First-principles data

Task: estimate the r2SCAN+rVV10 result for monoclinic CaAsP (space group Pm) (remark: doubtful: it includes the strain energy of another functional's geometry).
Answer: energy of mixing ΔE_mix (reference states: CaAs2 and CaP2, both in space group P21/m) 25.5 meV/atom